Within transition-state theory on r2SCAN+rVV10, the reaction Ga(C2H5)3(g) → Ga(C2H5)2* + C2H5* (dissociative adsorption; Ga(C2H5)2 goes to the N atom and C2H5 to the Al atom) at two bonded surface atoms (bare Al and bare N) on pristine AlN(11-20) (1.07 nm² cell) (remark: this method missed its lab check on barriers; a lower path may exist) is found to have a log_10 k(1100 °C) for barrier crossing by the adsorbed reactant (k in s⁻¹) of 11.1, a log_10 k(1350 °C) for barrier crossing by the adsorbed reactant (k in s⁻¹) of 11.4 and a log_10 k(1600 °C) for barrier crossing by the adsorbed reactant (k in s⁻¹) of 11.6.

The reaction O-SiH2(NEt2)* + NH3 → O-SiH(NH2)(NEt2)* + H2 (co-reactant's ligand exchange; following O-H* + SiH2(NEt2)2 → O-SiH2(NEt2)* + HNEt2; the grafted Si is bonded to one O of the surface) on α-cristobalite SiO2(101) surface with 4.9 single silanol groups/nm² (1.63 nm² cell) was studied in transition-state theory on HSE06-D3(BJ)//r2SCAN+rVV10 with a CCSD(T) cluster correction (remark: r2SCAN+rVV10 missed its lab check on barriers; a higher saddle may lie on the way), where its log_10 k(300 °C) for barrier crossing by the adsorbed reactant (k in s⁻¹) equals -1.9 and its log_10 k(400 °C) for barrier crossing by the adsorbed reactant (k in s⁻¹) equals 0.1.

Within transition-state theory on HSE06-D3(BJ)//r2SCAN+rVV10, the reaction O-H* + Al2Me6 → O-Al2Me5* + CH4 (first ligand exchange) on hydroxylated α-Al2O3(0001) surface bearing 15.3 bridging OH per nm² (1.37 nm² cell) (remark: r2SCAN+rVV10 missed its lab check on barriers; a lower path may exist) is found to have a log_10 k(100 °C) for barrier crossing by the adsorbed reactant (k in s⁻¹) of 3.1, a log_10 k(200 °C) for barrier crossing by the adsorbed reactant (k in s⁻¹) of 5.2, a log_10 k(300 °C) for barrier crossing by the adsorbed reactant (k in s⁻¹) of 6.6 and a log_10 k(400 °C) for barrier crossing by the adsorbed reactant (k in s⁻¹) of 7.6.

Within transition-state theory on HSE06-D3(BJ)//r2SCAN+rVV10, the reaction PHC(CH3)3* → PH* + H* + CH2C(CH3)2(g) (β-hydride elimination; the group's β H atom goes to a surface P atom that is bonded to its site) at two bonded surface atoms (Ga-PHC(CH3)3 and P-H) on otherwise clean GaP(110) (1.25 nm² cell) (remark: not checked against measurements) is found to have a base-10 logarithm of the barrier-crossing rate constant in s⁻¹ at 400 °C of -6.2, a base-10 logarithm of the barrier-crossing rate constant in s⁻¹ at 550 °C of -2.6 and a base-10 logarithm of the barrier-crossing rate constant in s⁻¹ at 700 °C of -0.1.

The reaction Si4H10(g) → Si2H5* + Si2H5* (dissociative adsorption; the two halves go to the two atoms of one dimer) at whichever two nearby dimer atoms give the lowest path (bare Si and bare Si) on clean Si(001)-(2×1) surface (2.36 nm² cell) was studied in transition-state theory on HSE06-D3(BJ)//r2SCAN+rVV10 (remark: r2SCAN+rVV10 missed its lab check on barriers), where its base-10 logarithm of the rate constant (s⁻¹) at 1000 °C, with the adsorbed state as the initial state equals 10.7.

Within transition-state theory on rev-vdW-DF2//r2SCAN+rVV10, the reaction O-H* + WF6 → O-WF5* + HF (first ligand exchange) on Si0.5Ge0.5(100) with dimer Si sites terminated by OH and dimer Ge sites by H, in a side-to-side alternating pattern along the row (1.22 nm² cell) (remark: r2SCAN+rVV10 missed its lab check on barriers; one random arrangement of the alloy) is found to have a base-10 logarithm of the rate constant (s⁻¹) at 300 °C, with the adsorbed state as the initial state of 9.6 and a base-10 logarithm of the rate constant (s⁻¹) at 400 °C, with the adsorbed state as the initial state of 10.1.

Within transition-state theory on HSE06-D3(BJ)//r2SCAN+rVV10, the ligand transfer F* + SiCl(CH3)3 → Cl* + SiF(CH3)3, which hands Cl to a top Al atom (originally bonded to 4 F and 2 O) on amorphous AlOF (1.39 nm² cell) (remark: r2SCAN+rVV10 missed its lab check on barriers; one site of one small amorphous model; the starting site has a lower form) is found to have a base-10 logarithm of the forward rate constant in s⁻¹ at 150 °C, with the adsorbed state as the initial state of -0.9, a base-10 logarithm of the forward rate constant in s⁻¹ at 250 °C, with the adsorbed state as the initial state of 1.7 and a base-10 logarithm of the forward rate constant in s⁻¹ at 350 °C, with the adsorbed state as the initial state of 3.4.

The etch step (*Ge)2(*GeH)Ge(OH) + HCl(g) → (*Ge)2GeCl(OH) + *GeH2 (HCl breaking the Ge-Ge dimer bond) on Ge(100)-(2×1) surface with one OH and one H per dimer (all OH on the same side of the dimer row) (at the Ge that starts bonded to O at 1.80, Ge at 2.44, Ge at 2.45 and Ge at 2.51 Å, whose 2.51 Å bond breaks, 1.28 nm² cell) was studied in transition-state theory on HSE06-D3(BJ)//r2SCAN+rVV10 (remark: r2SCAN+rVV10 missed its lab check on barriers; a higher saddle may lie on the way; a lower path may exist; a proton is already shared or passed in the adsorbed state), where its log10 of the forward rate constant (s⁻¹) at 25 °C, starting from the adsorbed reactant equals -14.5, its log10 of the forward rate constant (s⁻¹) at 250 °C, starting from the adsorbed reactant equals -2.5 and its log10 of the forward rate constant (s⁻¹) at 600 °C, starting from the adsorbed reactant equals 4.0.

The reaction O-Ti(NMe2)3* + H2O → O-Ti(NMe2)2(OH)* + HNMe2 (co-reactant's ligand exchange; following O-H* + Ti(NMe2)4 → O-Ti(NMe2)3* + HNMe2; the grafted Ti is bonded to one O and one OH of the surface) on hydroxylated hexagonal La2O3(0001), with 10.0 OH per nm² (1.20 nm² cell) was studied in transition-state theory on r2SCAN+rVV10 (remark: this method missed its lab check on barriers; the barrier may be largely the molecule's release from another site), where its base-10 logarithm of the rate constant (s⁻¹) at 100 °C, with the adsorbed state as the initial state equals 12.0.

The etch step (*N)2SiF2 + HF(g) + HF(g) → (*N)SiF3 + *NH + HF(g) (HF breaking the Si-N back bond, with a second HF as the proton's relay; once the site has reacted with 1 HF; the site also has a dative bond to *NH2) on β-phase Si3N4(0001) with mixed surface termination, 6.0 NH2 plus 6.0 NH per nm² (1.50 nm² cell) was studied in transition-state theory on r2SCAN+rVV10 (remark: this method missed its lab check on barriers; a barrierless path may exist; a higher saddle may lie on the way; a lower path may exist; the saddle covers only a later part of the step), where its base-10 logarithm of the forward rate constant in s⁻¹ at 25 °C, with the adsorbed state as the initial state equals -7.5, its base-10 logarithm of the forward rate constant in s⁻¹ at 250 °C, with the adsorbed state as the initial state equals 1.1 and its base-10 logarithm of the forward rate constant in s⁻¹ at 600 °C, with the adsorbed state as the initial state equals 5.8.

Within transition-state theory on rev-vdW-DF2//r2SCAN+rVV10, the reaction Al (second layer) + Ge (top layer) → Al (top layer) + Ge (second layer) (direct exchange between the top two layers; the two bonded atoms swap places directly, with no adatom or vacancy to help) on clean Si(001)-(2×1) with its surface layer replaced by Ge (2.36 nm² cell) (remark: not checked against measurements; the reference surface relaxed to a lower form) is found to have a base-10 logarithm of the barrier-crossing rate constant in s⁻¹ at 400 °C of 6.9, a base-10 logarithm of the barrier-crossing rate constant in s⁻¹ at 600 °C of 8.5, a base-10 logarithm of the barrier-crossing rate constant in s⁻¹ at 800 °C of 9.5 and a base-10 logarithm of the barrier-crossing rate constant in s⁻¹ at 1000 °C of 10.1.

The reaction Al(CH3)3(g) → Al(CH3)2* + CH3* (dissociative adsorption; Al(CH3)2 goes to the N atom and CH3 to the Ga atom) at two top atoms that face each other across a trough (bare Ga and bare N) on clean (10-10) surface of GaN (1.32 nm² cell) was studied in transition-state theory on rev-vdW-DF2//r2SCAN+rVV10 (remark: r2SCAN+rVV10 missed its lab check on barriers), where its base-10 logarithm of the rate constant (s⁻¹) at 700 °C, with the adsorbed state as the initial state equals 11.6, its base-10 logarithm of the rate constant (s⁻¹) at 900 °C, with the adsorbed state as the initial state equals 11.7 and its base-10 logarithm of the rate constant (s⁻¹) at 1100 °C, with the adsorbed state as the initial state equals 11.7.

Within transition-state theory on HSE06-D3(BJ)//r2SCAN+rVV10, the reaction Cl* + H* → HCl(g) (recombinative desorption) at two bonded surface atoms (Al-Cl and Sb-H) on AlSb (110) surface, otherwise clean (1.61 nm² cell) (remark: r2SCAN+rVV10 missed its lab check on barriers; the products lie above the transition state) is found to have a base-10 logarithm of the barrier-crossing rate constant in s⁻¹ at 400 °C of 2.2, a base-10 logarithm of the barrier-crossing rate constant in s⁻¹ at 550 °C of 4.2 and a base-10 logarithm of the barrier-crossing rate constant in s⁻¹ at 700 °C of 5.6.

Within transition-state theory on rev-vdW-DF2//r2SCAN+rVV10, the reaction Cl* + H* → HCl (ligand's removal by adsorbed hydrogen; following HCl → Cl* + H*) on adsorbate-free Pt(111) (1.07 nm² cell) (remark: not checked against measurements; its electronic state is in doubt; the products lie above the transition state) is found to have a log10 of the rate coefficient in s⁻¹ for crossing the barrier from the path's starting point at 100 °C of 4.8, a log10 of the rate coefficient in s⁻¹ for crossing the barrier from the path's starting point at 200 °C of 6.7, a log10 of the rate coefficient in s⁻¹ for crossing the barrier from the path's starting point at 300 °C of 7.9 and a log10 of the rate coefficient in s⁻¹ for crossing the barrier from the path's starting point at 400 °C of 8.8.

The etch step (*NH)2(*O)SiF + HF(g) → (*NH)(*O)SiF2 + *NH2 (HF breaking the Si-N back bond) on non-crystalline Si2N2O with functional groups at areal densities of 1.7 nm⁻² (NH2), 3.4 nm⁻² (OH) and 3.4 nm⁻² (NH) (at the Si that starts bonded to F at 1.59, O at 1.64, N at 1.69 and N at 1.71 Å, whose 1.71 Å bond breaks, 1.18 nm² cell) was studied in transition-state theory on rev-vdW-DF2//r2SCAN+rVV10 (remark: r2SCAN+rVV10 missed its lab check on barriers; a higher saddle may lie on the way; its edge-sharing tetrahedra may be unusually reactive; one patch of a glass that a learned potential made; one site of one small amorphous model; the surface is metastable, as it has a lower form), where its log10 of the forward rate constant (s⁻¹) at 25 °C, starting from the adsorbed reactant equals -8.1, its log10 of the forward rate constant (s⁻¹) at 250 °C, starting from the adsorbed reactant equals 0.8 and its log10 of the forward rate constant (s⁻¹) at 600 °C, starting from the adsorbed reactant equals 5.5.

Within transition-state theory on r2SCAN+rVV10, the reaction H2O → OH* + H* (dissociative adsorption) on bare wurtzite ZnO(10-10) (1.34 nm² cell) (remark: this method missed its lab check on barriers; a higher saddle may lie on the way; a lower path may exist) is found to have a log_10 k(100 °C) for barrier crossing by the adsorbed reactant (k in s⁻¹) of 6.5, a log_10 k(200 °C) for barrier crossing by the adsorbed reactant (k in s⁻¹) of 8.0, a log_10 k(300 °C) for barrier crossing by the adsorbed reactant (k in s⁻¹) of 8.9 and a log_10 k(400 °C) for barrier crossing by the adsorbed reactant (k in s⁻¹) of 9.6.